Computed values

With PET-MAD-S 1.6 (machine-learned potential), we obtain for In$_{2}$GaSb$_{3}$ (Imm2) a Debye temperature from elastic constants of 211.7 K.